Computed values

At the HSE06 hybrid DFT level, the (100) surface of FePt2Ni (I-4m2) (3.7 Å film) (remark: doubtful: it includes the strain energy of another functional's geometry) shows a specific surface energy of 1.95 J/m². According to r²SCAN+rVV10, a neutral Sn-on-Si antisite in SnSiGe2 (P-4m2) (32-atom cell, from the pure elements) has an E_f of -0.02 eV. At the AM05 level, a neutral O interstitial in Sr3IrN3 (P63/m) (28-atom cell) shows an average DOS within approximately ±0.4 eV of the Fermi level of 0.589 states/eV per atom. According to SevenNet-0 (machine-learned potential), MgCu2SiS3Se (No. 8) has a mean atomic volume of 19.8 Å³ per atom. According to GAM, neutral hydrogen at an interstitial site in Y8CTe3S3 (No. 166) (30-atom cell, μi = μi(pure element)) (remark: doubtful: it includes the strain energy of another functional's geometry) has an E_f of -0.33 eV. At the optB88-vdW level, AuAl (Pnma) shows an average DOS within approximately ±0.4 eV of the Fermi level of 0.252 states/eV per atom. At the r2SCAN meta-GGA level, a neutral Al vacancy in Fe3Al2Si (P63/mmc) (36-atom cell, from the pure elements) shows an E_f of 2.66 eV. According to r2SCAN meta-GGA, an iodine-for-astatine substitution in FrAt (No. 221) (on 1 of 16 sublattice sites) has a substitutional energy of -0.15 eV. According to HSE06+D3(BJ), a neutral O vacancy (site 1 of 4) in MgSn2ZnO4 (Pm) (32-atom cell, from the pure elements) (remark: doubtful: it includes the strain energy of another functional's geometry) has an E_f of 4.33 eV. According to DFT (PBEsol), RaCrS2 (No. 129) has a bulk modulus of 56 GPa. According to r²SCAN+SOC, Al6NP4As (No. 6) has a calculated maximum bandgap in the neighbourhood of the Fermi energy of 0.540 eV and a calculated energy gap between occupied and unoccupied states of 0.540 eV. At the HISS level, Ba5Mg(1 1 0) surface (No. 123) (12.3 Å thick layer) shows a work function Φ of 2.37 eV. According to HSE03, the (010) surface of Li2PbGeS3Se (Cm) (18.4 Å film) has a calculated lowest direct bandgap of 2.798 eV. At the mBEEF level, a neutral missing molybdenum atom (next to 6 Se) in TaMo3Se7Te (No. 8) (supercell of 24 atoms) shows an average DOS within approximately ±0.4 eV of the Fermi level of 0.306 states/eV per atom. At the HSE06 hybrid DFT level, Nb4NiInC2 (No. 187) shows an average DOS within approximately ±0.2 eV of the Fermi level of 0.352 states/eV per atom. At the SOGGA level, Mn3Al (Pm-3m) shows an average DOS within approximately ±0.4 eV of the Fermi level of 1.366 states/eV per atom, a spin polarization near EF of 37.63 %, a maximum local spin moment of 1.513 Bohr magnetons, a magneto-crystalline anisotropy energy per atom (positive values indicate an easy axis) of 0.000 meV per atom, a K_MCA (> 0 for an easy axis) of 0.000 MJ/m³ and an orbital moment of the most magnetic element of 0.008 Bohr magnetons. At the r²SCAN+D3(BJ) level, a silicon-for-oxygen substitution (3-fold site) in baddeleyite (ZrO2) (on 1 of 16 sublattice sites) shows a substitutional energy of 9.71 eV. At the optB88-vdW level, SrPd2InSi (No. 129) shows an average DOS within approximately ±0.2 eV of the Fermi level of 0.561 states/eV per atom. At the r2SCAN meta-GGA level, Fe5Si (P4/mmm) shows an average DOS within approximately ±0.2 eV of the Fermi level of 0.482 states/eV per atom, a spin polarization near EF of -28.99 % and a maximum local spin moment of 2.806 Bohr magnetons. According to optB86b-vdW, LaPdNiGe2(1 0 0) surface (No. 129) (4.2 Å thick layer) (remark: doubtful: it includes the strain energy of another functional's geometry) has a specific surface energy of 1.40 J/m². At the r2SCAN meta-GGA level, Pd5AuAs (No. 123) shows an average DOS within approximately ±0.4 eV of the Fermi level of 0.507 states/eV per atom. According to HSE06 hybrid DFT, an aluminum-for-indium substitution in WZ InAs (x_Al = 5.56%) has a unit-cell edge length a of 4.294 angstrom, a c of 7.046 angstrom, an avg. dopant–NN distance (4 neighbors) of 2.494 angstrom and a relative variation of the volume per atom of -1.280 %. At the TM level, the (001) surface of Pt8PdAl2 (C2/m) (11.9 Å film) shows an average DOS within approximately ±0.2 eV of the Fermi level of 0.846 states/eV per atom. At the HSE06 hybrid DFT level, the (010) surface of Nb3AsP2 (Fdd2) (10.7 Å film) (remark: doubtful: it includes the strain energy of another functional's geometry) shows a specific surface energy of 2.17 J/m². At the HSE06 hybrid DFT level, HgZn2SSe2 (No. 8) shows a calculated lowest direct bandgap of 1.408 eV. At the vdW-DF-cx level, the (110) surface of FePt4Pd4 (I4/mmm) (11.6 Å film) shows a work function Φ of 5.14 eV. At the TASK level, Sb substituting for Ni in V3Ni (Pm-3n) (12.5% Sb) shows an average DOS within approximately ±0.4 eV of the Fermi level of 1.151 states/eV per atom. At the optPBE-vdW level, Au3Zn8 (No. 12) shows a calculated VBM–CBM gap of 0.00 eV. At the r2SCAN meta-GGA level, a silicon-for-aluminum substitution (site 4 of 4) in Al2BP2As (No. 156) (on 1 of 16 sublattice sites) shows a substitutional energy of 1.46 eV. At the MACE-MPA-0 (machine-learned potential) level, Nb8NiPt3 (No. 12) shows a bulk modulus of 192 GPa. According to HISS, NbRh (No. 123) has an average DOS within approximately ±0.4 eV of the Fermi level of 0.711 states/eV per atom. At the TM level, Ga5AlSb6 (No. 6) shows a calculated maximum bandgap in the neighbourhood of the Fermi energy of 0.448 eV and a calculated energy gap between occupied and unoccupied states of 0.448 eV.